Calculated properties

hexagonal Ru (ruthenium metal) (P6_3/mmc, No. 194), cleavage through a sheet of V on Ru sites in the (0001) plane, V areal density 3.95 nm⁻², i.e. 1 per 4 in-plane primitive cells, uncharged cell, interlayer spacing 2.13 Å at the cut / r2SCAN meta-GGA (remark: r2SCAN probably overstates the clean faces' magnetism) / decohesion stress at 2.2 Å opening without atomic relaxation: 8.04 GPa
SiC (P63mc), cleavage on the (0001) plane, 6H polytype, cut between atomic planes 1.89 Å apart, with Si outermost on one side and C on the other / r2SCAN meta-GGA / decohesion stress at 1.05 Å opening without atomic relaxation: 45.2 GPa / decohesion stress at 1.4 Å opening without atomic relaxation: 24.4 GPa / decohesion stress at 1.9 Å opening without atomic relaxation: 8.64 GPa / decohesion stress at 2.6 Å opening without atomic relaxation: 2.53 GPa / decohesion stress at 3.6 Å opening without atomic relaxation: 0.51 GPa